Simulation summary

- PtCu3Al (R3m), neutral vacancy on the Pt sublattice (VPt), cell size N_atoms = 35: HISS DOS within ~0.4 eV of EF 0.296 states/eV per atom
- PbSnSSe (Cm), As substituting for Se (AsSe) (next to 2 Pb and 3 Sn), 1 in every 6 substituted: LDA substitution energy 1.39 eV
- Hf4GaSnN2 (P-6m2): PET-OMAD-S (machine-learned potential) formation enthalpy -1.20 eV atom⁻¹
- In2GaP2Sb (I-4m2), (100) face, 6.3 Å thick film: r2SCAN IP 4.70 eV
- HfCo6Ge4Si2 (P312), Pb substituting for Ge (site 1 of 3), 1 in 12: PBEsol (remark: doubtful: the cells may differ in a second way, such as a distortion that only some of them made, so their differences needn't come from the stated change) DOS within ~0.4 eV of EF 0.667 states/eV per atom
- YScO4 (Cm), Ti substituting for Y (TiY), 12.5% Ti-doped: r2SCAN+rVV10 net magnetic moment of the simulation cell (spin only) 1 μB, largest local magnetic moment (spin contribution) 0.232 μB
- Ga2Al2AsSb3 (Pmm2), neutral vacancy on the Al sublattice (VAl), 32-atom supercell, referenced to the pure elements: PBEsol E_form 2.53 eV
- Cd4HgO5 (I4/m), (001) face, 9.4 Å thick film: r2SCAN+rVV10 E_vac − EF 5.08 eV
- Fe2Co2Ge (R-3m), (0001) face, 12.4 Å thick film: v2-sregTM magnetic moment per atom 1.64 μB per atom
- Ga3Al5P5As3 (Cm): TASK calculated largest spacing between adjacent energy levels near the Fermi level 2.296 eV, calculated HOMO-LUMO gap 2.296 eV
- Ti3Se4 (C2/m), (110) face, 6.7 Å thick film: r2SCAN DOS within ~0.2 eV of EF 0.769 states/eV per atom
- Ca3Mg4Sc (P4/mmm), (110) face, 13.4 Å thick film: r2SCAN+D3(BJ) DOS within ~0.2 eV of EF 0.896 states/eV per atom